{"formula": "silver metasilicate", "sg": "Cmcm, No. 63", "xc": "GGA-PBEsol", "density [g/cc]": 5.685, "average distance from each atom to its closest neighbor [Å]": 1.805, "unit-cell edge length a [Å]": 9.149, "b lattice parameter [Å]": 6.787, "lattice parameter c [Å]": 5.491, "average Ag-site bond length (4 nearest neighbors) [Å]": 2.440, "measured": "Ag2SiO3 (orthorhombic, P212121): density 6.07 g/cm³"}
{"formula": "Ga4TeSe2S", "sg": "Cm", "xc": "GGA-PBE", "density [g/cc]": 4.872, "average distance from each atom to its closest neighbor [Å]": 2.552, "unit-cell edge length a [Å]": 11.07, "b lattice parameter [Å]": 6.368, "lattice parameter c [Å]": 7.865, "β angle of the conventional unit cell [°]": 132.8}